intermetallic CeNiIn (space group P-62m, No. 189), element: Ni; PBEsol, harmonic; single-axis r.m.s. vibration amplitude of nickel at 298 K calculated with the PBEsol functional: 0.104 Å